DFT results

B2 ruthenium monoaluminide, in the RuGa lattice | rev-vdW-DF2 (remark: without LO-TO splitting) | maximum zone-center phonon frequency (no LO-TO splitting) 292 cm-1